First-principles data

Crystal, Space group, Case, Method, Remark, Result
InCu3O2, Ibam, "Cu_In^0, cell size N_atoms = 36", DFT (LDA), -, DOS near E_F (about ±0.4 eV) 0.138 states/eV per atom
T′-La2CuO4, -, "Ta_La, 1/10 substitution", DFT-PBEsol, -, DOS near E_F (about ±0.4 eV) 0.091 states/eV per atom
Pd2Ni, I4/mmm, "neutral Pd vacancy, 27-atom cell", r2SCAN+rVV10, "doubtful: the cells may be in different spin or electronic states, so their differences needn't come from the stated change", DOS near E_F (about ±0.4 eV) 0.832 states/eV per atom; spin polarization near E_F -55.55 %; max. atomic spin moment m_s 1.169 Bohr magnetons
Sr4Fe4O11, Cmmm, "N substituting for O (site 1 of 3), 1 in 22", DFT-PBEsol, not the ground state; doubtful: the cell isn't fully relaxed, DOS near E_F (about ±0.4 eV) 0.360 states/eV per atom; spin polarization near E_F -34.08 %; total spin moment per cell 24.26 Bohr magnetons; max. atomic spin moment m_s 2.932 Bohr magnetons
TiAgAl2, P4mm, -, DFT-PBEsol, -, DOS near E_F (about ±0.4 eV) 0.532 states/eV per atom
Sn3Ge2, C2, -, DFT (LDA), -, DOS near E_F (about ±0.4 eV) 0.104 states/eV per atom
TaZn7, Fm-3m, "Al_Zn (next to 12 Zn), 1/28 substitution", SG4, doubtful, DOS near E_F (about ±0.4 eV) 0.326 states/eV per atom
TiWCoPt, Pmmm, -, DFT-PBEsol, -, DOS near E_F (about ±0.4 eV) 0.876 states/eV per atom
YFe6Ga6, Immm, "Y_Fe^0 (site 1 of 2), cell size N_atoms = 26", DFT-PBEsol, -, DOS near E_F (about ±0.4 eV) 0.670 states/eV per atom; spin polarization near E_F -24.73 %; total spin moment per cell 17.8 Bohr magnetons; max. atomic spin moment m_s 2.169 Bohr magnetons
Sc2TeS, P63/mmc, "Vac_S^0, cell size N_atoms = 32", DFT-r2SCAN, -, DOS near E_F (about ±0.4 eV) 0.511 states/eV per atom
MgScSe2, P-3m1, "Cl substituting for Se (next to 3 Mg and 3 Sc), 1 in 18", DFT-HSE06, -, DOS near E_F (about ±0.4 eV) 0.306 states/eV per atom
TiV13Co2, Cm, dopants far apart, TM, -, DOS near E_F (about ±0.4 eV) 1.331 states/eV per atom